Calculated properties

SnSSe (P-3m1), +1% (0001) biaxial strain | PET-MAD-S 1.6+D3(BJ) (machine-learned potential) | elastic strain energy: 2.199 meV atom⁻¹ | average in-plane normal stress (+ tensile, − compressive): 1.411 GPa
t-Te, ε_[11-20] = +0.75%, uniaxial | MACE-MPA-0+D3(BJ) (machine-learned potential) (remark: doubtful: it relaxed to a cell whose proportions differ from the given one's by over 8%) | elastic strain energy: 0.104 meV atom⁻¹ | stress along the uniaxial loading direction (positive for tension): 0.153 GPa
calcite-type SrCO3 (R-3c), ε_[1-100] = +1.5%, uniaxial | GGA-PBEsol | elastic strain energy: 0.537 meV atom⁻¹ | stress along the uniaxial loading direction (positive for tension): 0.880 GPa
In4GaAlN6 (P3m1), +2% uniaxial strain along [11-20] | GFN1-xTB (tight binding) | elastic strain energy: 1.779 meV atom⁻¹ | stress along the uniaxial loading direction (positive for tension): 1.811 GPa
ordered Ge0.1Si0.9 (R3m), +3% biaxial strain parallel to (0001), zero out-of-plane strain | Tersoff (force field) | elastic strain energy: 25.30 meV atom⁻¹ | average in-plane normal stress (+ tensile, − compressive): 6.256 GPa
ZnBi2Te4, two-dimensional structure, +2.4% in-plane biaxial strain | revPBE | elastic strain energy: 6.450 meV atom⁻¹ | mean normal membrane stress (tension positive): 1.928 N/m
ordered WSe0.25Te1.75 (P3m1), -1% (0001) biaxial strain | rev-vdW-DF2 | elastic strain energy: 2.614 meV atom⁻¹ | average in-plane normal stress (+ tensile, − compressive): -1.677 GPa
rutile SnO2 (P42/mnm), +1.6% biaxial strain in the (001) plane, other dimensions held | rigid-ion Morse (force field) | elastic strain energy: 8.988 meV atom⁻¹ | average in-plane normal stress (+ tensile, − compressive): 7.191 GPa
ordered Sn0.3Ge0.3Si0.4 (Imm2), +1.5% biaxial strain parallel to (001), zero out-of-plane strain | MACE-MPA-0 (machine-learned potential) | elastic strain energy: 4.387 meV atom⁻¹ | average in-plane normal stress (+ tensile, − compressive): 1.771 GPa
AgCu (P3m1), -2.25% biaxial strain parallel to (11-20), zero out-of-plane strain | r²SCAN (remark: doubtful) | elastic strain energy: 13.68 meV atom⁻¹
ordered W0.5Mo0.5Al5 (P312), -1% (0001) biaxial strain | EAM (force field) | elastic strain energy: 1.530 meV atom⁻¹ | average in-plane normal stress (+ tensile, − compressive): -1.510 GPa
cinnabar-type HgTe, +1% biaxial strain parallel to (0001), zero out-of-plane strain | r²SCAN | elastic strain energy: 0.516 meV atom⁻¹ | average in-plane normal stress (+ tensile, − compressive): 0.241 GPa
MoSe2, sheet, +1% biaxial strain in its plane | LAK | elastic strain energy: 2.703 meV atom⁻¹ | mean normal membrane stress (tension positive): 1.313 N/m
Sn4Ge4Te9S3 (P1), ε_[100] = -1.5%, uniaxial | rVV10 | elastic strain energy: 0.876 meV atom⁻¹ | stress along the uniaxial loading direction (positive for tension): -0.586 GPa
HfTa2NbC4 (Cmmm), ε_[100] = +1.5%, uniaxial | PET-OMat-S (machine-learned potential) | elastic strain energy: 3.325 meV atom⁻¹ | stress along the uniaxial loading direction (positive for tension): 6.097 GPa
ordered In0.75Ga0.25N (Cm), +1.2% (001) biaxial strain | CHGNet 0.3.0 (machine-learned potential) | elastic strain energy: 1.605 meV atom⁻¹ | average in-plane normal stress (+ tensile, − compressive): 1.404 GPa